HSE06 run on triclinic As2CdMgP2Sn2 (space group P1), [100] axis strained uniaxially by +1.5% finished: softest optical mode frequency at q = 0 (negative if unstable) = 63.50 1/cm
rVV10 run on monoclinic In4SSeTe4 (space group Pm) finished: softest optical mode frequency at q = 0 (negative if unstable) = 11.92 1/cm